Computed values

With r2SCAN on r2SCAN+rVV10 geometries, we obtain for a C atom (bonded to 3 C and Ru; one of 3 alike) of intact adsorbed (2,4-dimethylpentadienyl)(ethylcyclopentadienyl)ruthenium on bare RuAl(110) surface (coverage 1.00 × 10¹⁴ cm⁻²) (remark: partly dissociated, with a bond stretched by over 18%) a ground-state q_Bader(C) of -0.03 e, a Bader charge of C with the core hole (hole charge included) of -1.13 e, a Bader electrons gained by the adsorbate upon core-hole creation (overestimates the charge transfer) of 0.90 and a range (max − min) of C 1s shifts over like atoms in the initial-state approximation of 0.34 eV.